First-principles data

* CoPt5 (space group #123): PBEsol (remark: without LO-TO splitting) top zone-centre optical mode 250 1/cm
* Nb5Mo4Fe (space group #123): SevenNet-0 (machine-learned potential) (remark: without LO-TO splitting) top zone-centre optical mode 236 1/cm